First-principles data

When monoclinic Cu5Rh [C2/m, #12] is calculated with r²SCAN, the average QTAIM atomic volume of Rh is 15.5 Å3 and the average QTAIM atomic volume of Cu is 11.2 Å3.
We ran r2SCAN+U on cubic NiZnRb2F6 [Fm-3m, #225] and found that its Bader partial charge averaged over Rb sites is 0.90 e, its Bader partial charge averaged over Zn sites is 1.52 e, its Bader partial charge averaged over Ni sites is 1.49 e and its Bader partial charge averaged over F sites is -0.80 e.
When hexagonal GaCo3Hf2 [P63/mmc, #194] is calculated with r²SCAN, the CIELAB lightness L* is 80, the redness (a*) is -1, the CIELAB yellow-blue coordinate b* is -3 and the metric chroma C*_ab is 3.
We ran r2SCAN+rVV10 shifted to the HSE06 gap on CdI2-type magnesium iodide and found that its optical absorption edge at 1 μm⁻¹ (direct transitions only) is 4.81 eV, its calculated E_onset − E_g is 0.36 eV, its optical absorption edge at 10 μm⁻¹ (direct transitions only) is 5.14 eV, its direct absorption coefficient at 589 nm is 0.00 per μm and its theoretical maximum power conversion efficiency of a 0.5 μm thick solar cell from direct absorption is 0.0 %.
We ran r2SCAN+U on monoclinic SnMnSbO6 [C2/c, #15] and found that its average spin moment per Mn atom including induced moments is 4 μB.
We ran r²SCAN on rhombohedral SnGaAu6 [R-3, #148] and found that its per-atom electron population of the occupied Au(5d) states is 9.7, its band center ε_5d − E_F of occupied Au states is -4.83 eV, its per-atom electron population of the occupied Ga(4s) states is 1.4, its band center ε_4s − E_F of occupied Ga states is -7.05 eV, its per-atom electron population of the occupied Ga(4p) states is 2.4 and its band center ε_4p − E_F of occupied Ga states is -4.42 eV.
We ran r²SCAN on monoclinic Cu5LaBa2S6 [C2/m, #12] and found that its elastic modulus c46 is -0.7 GPa.
We ran r2SCAN+rVV10 on monoclinic PuCsCl4 [P21/c, #14] and found that its DOS effective mass m_d* of the conduction band is 6.6 mₑ, its 300 K effective density of conduction-band states N_C is 4.2e+20 cm^-3, its spacing of the two lowest conduction bands in the spin channel of the CBM is 0.00 eV, its separation between E_c↑ and E_c↓ is 1.64 eV, its hole density-of-states effective mass is 20 mₑ and its VB effective density of states at 300 K is 2.2e+21 cm^-3.
We ran r²SCAN on tetragonal Rh3NbLa2As4 [P-4m2, #115] and found that its unscreened plasma frequency is 2.84 eV, its rms band velocity at the Fermi level is 4.44 ×10⁵ m/s, its ρλ is 31.0 ×10⁻¹⁶ Ω m², its minimum plasma frequency is 1.16 eV, its maximum plasma frequency is 3.38 eV and its ρ × λ (best axis) is 23.0 ×10⁻¹⁶ Ω m².
When monoclinic Cu3O2H2F4 [P21/c, #14] is calculated with r²SCAN, the energy above hull (E_hull) is 0.0 meV/atom, the atomization energy per atom is 3.78 eV per atom and the density is 4.49 g cm⁻³.
When LaGaGe [P3m1] is calculated with r²SCAN, the bulk modulus B is 70 GPa.
We ran r²SCAN on LaRu2Ge2 [I4/mmm] and found that its Bader partial charge averaged over La sites is 1.60 e, its Bader partial charge averaged over Ru sites is -0.60 e and its Bader partial charge averaged over Ge sites is -0.20 e.
We ran HSE06 on triclinic BiSrBaSbO6 [P-1, #2] and found that its calculated smallest direct band-gap energy E_g,dir is 3.88 eV, its calculated band gap in the presence of spin-orbit coupling is 2.56 eV and its calculated direct band gap with SOC is 3.11 eV.
When monoclinic HfK2Cl8 [C2/m, #12] is calculated with r2SCAN+rVV10, the shortest Cl–Cl distance is 2.05 Å, the closest Hf–Cl contact distance is 2.45 Å and the closest K–Cl contact distance is 3.04 Å.
When Mn3Sn [Pmmn] is calculated with r²SCAN, the total spin magnetic moment with spin-orbit coupling is 3.14 μB per formula unit.
We ran r²SCAN on monoclinic sodium ditellurite [C2/c, #15] and found that its elastic modulus c11 is 95.3 GPa, its elastic modulus c12 is 20.5 GPa, its elastic modulus c13 is 20.4 GPa, its elastic modulus c22 is 52.3 GPa, its elastic modulus c23 is 23.7 GPa and its elastic modulus c33 is 47.7 GPa.
When monoclinic K2RbBAs2 [C2/c, #15] is calculated with r2SCAN+rVV10, the per-atom electron population of the occupied Rb(4p) states is 6.0, the DOS-weighted average of E − E_VBM over occupied Rb 4p states is -11.75 eV, the per-atom electron population of the occupied K(3p) states is 6.0, the DOS-weighted average of E − E_VBM over occupied K 3p states is -14.52 eV, the per-atom electron population of the occupied B(2p) states is 2.5 and the per-atom electron population of the occupied As(4s) states is 1.6.
We ran HSE06 on orthorhombic ordered HgI1.5Cl0.5 [Pmm2, #25] and found that its calculated energy gap is 1.9 eV.
When C12H12AlCl2N [P21] is calculated with r2SCAN+rVV10, the mean atomic volume is 11 Å³ per atom.
When monoclinic AuAg3I8 [C2/m, #12] is calculated with r2SCAN+rVV10, the Bader partial charge averaged over Ag sites is 0.40 e, the Bader partial charge averaged over Au sites is 0.16 e and the Bader partial charge averaged over I sites is -0.17 e.
We ran r2SCAN+rVV10 on trigonal RhPt2Te6 [P-31m, #162] and found that its spectral extent of optical hyperbolicity is 0.00 eV and its average interband ε₂ between 800 and 2500 nm is 31.
We ran r²SCAN on Sc8IrIn2 [Immm] and found that its total magnetic moment per atom is 0.4 μB per atom.
When trigonal CrPbCsCl6 [P312, #149] is calculated with r2SCAN+U+rVV10, the electron effective mass in the ab plane is 22 mₑ and the electron mass parallel to the c-axis is 20 mₑ.
We ran r²SCAN on orthorhombic Au2RhMg5 [Pbam, #55] and found that its intensity reflection coefficient at 450 nm is 64 %, its intensity reflection coefficient at 550 nm is 68 %, its intensity reflection coefficient at 633 nm is 70 % and its intensity reflection coefficient at 650 nm is 71 %.
When PbCuCoF6 [C2/c] is calculated with r2SCAN+U, the DOS effective mass m_d* of the conduction band is 30 mₑ, the 300 K effective density of conduction-band states N_C is 4e+21 cm^-3, the spacing of the two lowest conduction bands in the spin channel of the CBM is 0.00 eV, the hole effective mass m_p* is 29 mₑ, the hole density-of-states effective mass is 15 mₑ and the VB effective density of states at 300 K is 1.4e+21 cm^-3.
We ran r2SCAN+rVV10 on monoclinic BiGaIn2 [P21/m, #11] and found that its Bader partial charge averaged over In sites is 0.16 e, its Bader partial charge averaged over Ga sites is -0.14 e and its Bader partial charge averaged over Bi sites is -0.18 e.
When orthorhombic bismuth [Pnma, #62] is calculated with r2SCAN+rVV10, the shortest Bi–Bi distance is 3.06 Å.
We ran r²SCAN on tetragonal Ir2MoNb [P4/mmm, #123] and found that its Bader partial charge averaged over Nb sites is 1.35 e, its Bader partial charge averaged over Mo sites is 0.70 e and its Bader partial charge averaged over Ir sites is -1.03 e.
We ran r²SCAN on orthorhombic Au5Ba6P [Immm, #71] and found that its (ρλ)_max (worst transport axis) is 30.1 ×10⁻¹⁶ Ω m².
When orthorhombic Pd5MnSc2 [Pbam, #55] is calculated with r²SCAN, the formation enthalpy is -0.8 eV per atom.
When hexagonal Cu3Cr2Sb4 [P63/mmc, #194] is calculated with r²SCAN, the average QTAIM atomic volume of Cr is 11.4 Å3, the average QTAIM atomic volume of Cu is 13.9 Å3 and the average QTAIM atomic volume of Sb is 25.5 Å3.
We ran r2SCAN+rVV10 on orthorhombic K4FrCl5 [Immm, #71] and found that its average QTAIM atomic volume of Fr is 41.8 Å3, its average QTAIM atomic volume of K is 22.3 Å3 and its average QTAIM atomic volume of Cl is 40.0 Å3.